Computed values

When Sr₄Cr₅O₉ (space group Cmmm) is calculated with r²SCAN+rVV10, the density ρ is 5.21 g/cm³ and the energy of cohesion is 5.40 eV per atom.